ZrN(100) surface carrying 7.2 adsorbed chlorine atoms per nm², with no adsorbates beforehand, reaction 1/2 Cl2(g) → Cl(surface), 0.84 nm² surface cell
functional: rev-vdW-DF2//r²SCAN+rVV10
remark: not checked against measurements
avg. reaction energy, zero to current coverage: -2.74 eV
mean differential reaction energy over the coverage step from 4.8 per nm² to this coverage: -2.36 eV

bixbyite-type Y2O3(111) prehydroxylated with 3.1 OH/nm² in bridge sites, after uptake of 2.1 HCl/nm², reaction HCl(g) → HCl(surface, split or whole), 1.94 nm² surface cell
functional: r²SCAN+rVV10
remark: not checked against measurements; a rebuilt layer, which a real surface needn't reach
avg. reaction energy, zero to current coverage: -2.63 eV
mean differential reaction energy over the coverage step from 1.0 per nm² to this coverage: -2.48 eV

initially bare Ru(10-10), after adsorbing 4.4 Cl per nm², reaction Cl(g) → Cl(surface), 0.92 nm² cell
functional: RPBE//r²SCAN+rVV10
remark: r2SCAN+rVV10 missed its lab check; its electronic state is in doubt; r2SCAN+rVV10's magnetism here may be an artefact
avg. reaction energy, zero to current coverage: -3.52 eV

bare ZrO2(001) (monoclinic, rearranged, 5.6 HCl adsorbed per nm²), reaction HCl(g) → HCl(surface, split or whole), 1.07 nm² surface cell
functional: HSE06//r²SCAN+rVV10
remark: not checked against measurements; a rebuilt layer, which a real surface needn't reach
avg. reaction energy, zero to current coverage: -1.37 eV
mean differential reaction energy over the coverage step from 2.8 per nm² to this coverage: -0.99 eV

initially clean Au(100) after adsorption of 8.9 S atoms per nm², reaction S(g) → S(surface), 1.34 nm² surface cell
functional: RPBE//r²SCAN+rVV10
remark: r2SCAN+rVV10 missed its lab check; a rebuilt layer, which a real surface needn't reach
avg. reaction energy, zero to current coverage: -2.93 eV

initially bare (110) surface of rutile SnO2 after exchanging 4.7 oxygen atoms per square nanometer for 2 fluorine atoms apiece, reaction O(surface) + 2 HF(g) → 2 F(surface) + H2O(g), 1.29 nm² surface cell
functional: RPA@PBEsol//r²SCAN+rVV10
remark: not checked against measurements; sensitive to the slab's thickness
avg. reaction energy, zero to current coverage: -1.50 eV

mixed H/F-terminated Ge(111), made from the one-H-per-top-Ge-atom surface by replacing 7.2 H per nm² with F, reaction H(surface) + HF(g) → F(surface) + H2(g), 1.25 nm² surface cell
functional: RPBE//r²SCAN+rVV10
remark: r2SCAN+rVV10 missed its lab check on metals
avg. reaction energy, zero to current coverage: -0.19 eV
mean differential reaction energy over the coverage step from 4.8 per nm² to this coverage: -0.05 eV

bare 2×2-reconstructed Si(111) containing adatoms and rest atoms, following fluorine adsorption to 7.8 × 10¹⁴ cm⁻², reaction F(g) → F(surface), 1.53 nm² surface cell
functional: RPBE//r²SCAN+rVV10
remark: r2SCAN+rVV10 missed its lab check on metals; a rebuilt layer, which a real surface needn't reach
avg. reaction energy, zero to current coverage: -5.23 eV

hexagonal 4H-SiC(11-20), initially bare, with F adsorbed at 3.7 per nm², reaction HF(g) → F(surface) + 1/2 H2(g), 1.07 nm² surface cell
functional: r²SCAN+rVV10
remark: this method missed its lab check on metals
avg. reaction energy, zero to current coverage: -1.95 eV

OH/H2O-terminated GaN(0001) (3:1, one ligand on every top Ga) after HF adsorption at 3.8 nm⁻², reaction HF(g) → HF(surface, split or whole), 1.05 nm² surface cell
functional: RPBE//r²SCAN+rVV10
remark: not checked against measurements; a rebuilt layer, which a real surface needn't reach; the polar slab has an unscreened field; the starting surface has a lower form
avg. reaction energy, zero to current coverage: -1.16 eV
mean differential reaction energy over the coverage step from 1.9 per nm² to this coverage: -0.80 eV

initially clean Ir(111) after adsorption of 11.8 O atoms per nm², reaction O(g) → O(surface), 0.76 nm² surface cell
functional: rev-vdW-DF2//r²SCAN+rVV10
remark: r2SCAN+rVV10 missed its lab check; a rebuilt layer, which a real surface needn't reach
avg. reaction energy, zero to current coverage: -4.52 eV

rearranged form of fluorinated α-Al2O3(1-102), with terminal F and bridging F, after adsorbing 4.9 HF per nm², reaction HF(g) → HF(surface, split or whole), 1.22 nm² surface cell
functional: HSE06//r²SCAN+rVV10
remark: not checked against measurements; a rebuilt layer, which a real surface needn't reach
avg. reaction energy, zero to current coverage: -1.17 eV
mean differential reaction energy over the coverage step from 3.3 per nm² to this coverage: -0.89 eV

initially clean Rh(111) after adsorption of 5.4 Cl atoms per nm², reaction Cl(g) → Cl(surface), 0.75 nm² surface cell
functional: RPBE//r²SCAN+rVV10
remark: r2SCAN+rVV10 missed its lab check; r2SCAN+rVV10's magnetism here may be an artefact
avg. reaction energy, zero to current coverage: -2.85 eV

initially bare Nb(110), after adsorbing 9.8 N per nm², reaction 1/2 N2(g) → N(surface), 0.92 nm² cell
functional: r²SCAN+rVV10
remark: this method missed its lab check; a rebuilt layer, which a real surface needn't reach
avg. reaction energy, zero to current coverage: -2.91 eV
mean differential reaction energy over the coverage step from 6.5 per nm² to this coverage: -2.82 eV

19.6 O atoms nm⁻² on initially bare Si0.5Ge0.5(100) with p(2×2) buckled dimers, reaction 1/2 O2(g) → O(surface), 1.23 nm² surface cell
functional: rev-vdW-DF2//r²SCAN+rVV10
remark: r2SCAN+rVV10 missed its lab check on metals; a rebuilt layer, which a real surface needn't reach; one random arrangement of the alloy
avg. reaction energy, zero to current coverage: -3.90 eV
mean differential reaction energy over the coverage step from 13.1 per nm² to this coverage: -3.70 eV

rearranged form of α-cristobalite SiO2(101) with NH2, after adsorbing 4.9 HF per nm², reaction HF(g) → HF(surface, split or whole), 1.63 nm² cell
functional: RPBE//r²SCAN+rVV10
remark: not checked against measurements; the surface is metastable, as it has a lower form
avg. reaction energy, zero to current coverage: -0.95 eV
mean differential reaction energy over the coverage step from 3.7 per nm² to this coverage: -0.90 eV

initially bare RuAl(110), after adsorbing 4.0 O per nm², reaction 1/2 O2(g) → O(surface), 1.00 nm² cell
functional: rev-vdW-DF2//r²SCAN+rVV10
remark: r2SCAN+rVV10 missed its lab check; a rebuilt layer, which a real surface needn't reach; r2SCAN+rVV10's magnetism here may be an artefact
avg. reaction energy, zero to current coverage: -3.75 eV
mean differential reaction energy over the coverage step from 1.0 per nm² to this coverage: -3.96 eV

GaAs(110) surface carrying 4.4 adsorbed hydrogen atoms per nm², with no adsorbates beforehand, reaction H(g) → H(surface), 1.35 nm² surface cell
functional: HSE06//r²SCAN+rVV10
remark: r2SCAN+rVV10 missed its lab check on metals
avg. reaction energy, zero to current coverage: -2.40 eV

rearranged clean β-Si3N4(0001) + 9.3 H(ads) per nm², reaction H(g) → H(surface), 1.50 nm² surface cell
functional: RPBE//r²SCAN+rVV10
remark: not checked against measurements; a rebuilt layer, which a real surface needn't reach; its edge-sharing tetrahedra may be unusually reactive
avg. reaction energy, zero to current coverage: -3.32 eV

In0.5Ga0.5As(110) surface carrying 2.7 adsorbed chlorine atoms per nm², with no adsorbates beforehand, reaction HCl(g) → Cl(surface) + 1/2 H2(g), 1.46 nm² surface cell
functional: rev-vdW-DF2//r²SCAN+rVV10
remark: r2SCAN+rVV10 missed its lab check on metals; a rebuilt layer, which a real surface needn't reach; the alloy is an ordered stand-in
avg. reaction energy, zero to current coverage: -0.97 eV

initially bare c-TaN(100), with 5.2 N per nm² each exchanged for 3 F, reaction N(surface) + 3/2 F2(g) → 3 F(surface) + 1/2 N2(g), 0.77 nm² surface cell
functional: r²SCAN+rVV10
remark: not checked against measurements; a rebuilt layer, which a real surface needn't reach; r2SCAN+rVV10's magnetism here may be an artefact; the slab may be too thin; the starting surface has a lower form
avg. reaction energy, zero to current coverage: -11.51 eV

rutile-type GeO2(110) slab with 5.6 HCl per nm² adsorbed on its originally bare surface, reaction HCl(g) → HCl(surface, split or whole), 1.07 nm² surface cell
functional: rev-vdW-DF2//r²SCAN+rVV10
remark: not checked against measurements; sensitive to the slab's thickness
avg. reaction energy, zero to current coverage: -1.04 eV
mean differential reaction energy over the coverage step from 3.7 per nm² to this coverage: -0.38 eV

initially clean Pd(111) after adsorption of 5.1 Cl atoms per nm², reaction 1/2 Cl2(g) → Cl(surface), 0.79 nm² surface cell
functional: r²SCAN+rVV10
remark: this method missed its lab check; its electronic state is in doubt; r2SCAN+rVV10's magnetism here may be an artefact
avg. reaction energy, zero to current coverage: -2.06 eV
mean differential reaction energy over the coverage step from 3.8 per nm² to this coverage: -1.91 eV

(0001) surface of AlN with an F : top-Al ratio of 3 : 4, loaded with 6.0 HF/nm², reaction HF(g) → HF(surface, split or whole), 1.00 nm² surface cell
functional: rev-vdW-DF2//r²SCAN+rVV10
remark: not checked against measurements; a rebuilt layer, which a real surface needn't reach; the polar slab has an unscreened field
avg. reaction energy, zero to current coverage: -1.99 eV
mean differential reaction energy over the coverage step from 4.0 per nm² to this coverage: -1.87 eV

initially clean anatase TiO2(001) after substitution of 7.0 O atoms per nm², each by 2 F, reaction O(surface) + 2 HF(g) → 2 F(surface) + H2O(g), 1.28 nm² surface cell
functional: RPBE//r²SCAN+rVV10
remark: not checked against measurements; the starting surface has a lower form
avg. reaction energy, zero to current coverage: -1.38 eV
mean differential reaction energy over the coverage step from 5.5 per nm² to this coverage: -0.97 eV

initially clean Mo(211) after adsorption of 12.4 S atoms per nm², reaction S(g) → S(surface), 0.97 nm² surface cell
functional: r²SCAN+rVV10
remark: this method missed its lab check; a rebuilt layer, which a real surface needn't reach; r2SCAN+rVV10's magnetism here may be an artefact
avg. reaction energy, zero to current coverage: -5.37 eV

HfN(100) surface carrying 14.7 adsorbed fluorine atoms per nm², with no adsorbates beforehand, reaction F(g) → F(surface), 0.81 nm² surface cell
functional: r²SCAN+rVV10
remark: not checked against measurements; a rebuilt layer, which a real surface needn't reach; r2SCAN+rVV10's magnetism here may be an artefact
avg. reaction energy, zero to current coverage: -5.92 eV

initially clean Cu(100) after adsorption of 15.8 F atoms per nm², reaction 1/2 F2(g) → F(surface), 1.01 nm² surface cell
functional: rev-vdW-DF2//r²SCAN+rVV10
remark: r2SCAN+rVV10 missed its lab check; a rebuilt layer, which a real surface needn't reach
avg. reaction energy, zero to current coverage: -2.62 eV
mean differential reaction energy over the coverage step from 11.8 per nm² to this coverage: -2.25 eV

initially clean Co(0001) after adsorption of 9.5 H atoms per nm², reaction H(g) → H(surface), 0.63 nm² surface cell
functional: rev-vdW-DF2//r²SCAN+rVV10
remark: r2SCAN+rVV10 missed its lab check
avg. reaction energy, zero to current coverage: -2.99 eV

initially bare MgO (100) (0.7 nm⁻² O → S), reaction O(surface) + H2S(g) → S(surface) + H2O(g), 1.41 nm² surface cell
functional: rev-vdW-DF2//r²SCAN+rVV10
remark: not checked against measurements
avg. reaction energy, zero to current coverage: 0.29 eV